Simulation summary

When a germanium dangling bond with three silicon neighbors near the interface between SiO2 and relaxed Si0.75Ge0.25(001) (0.5 Å into the Si0.75Ge0.25 from interface 2, total charge 0, reaction: Ge• + HF → Ge-F + H) is calculated with r2SCAN + harmonic transition-state theory (remark: one path at one site in one model; only H's modes are counted; no tunnelling; not checked against measurements), the kinetic isotope effect on the forward rate, hydrogen over deuterium (at 125 °C) is 8.0, the kinetic isotope effect on the forward rate, hydrogen over deuterium (at 400 °C) is 3.3, the kinetic isotope effect on the reverse rate, hydrogen over deuterium (at 125 °C) is 1.4 and the kinetic isotope effect on the reverse rate, hydrogen over deuterium (at 400 °C) is 1.4.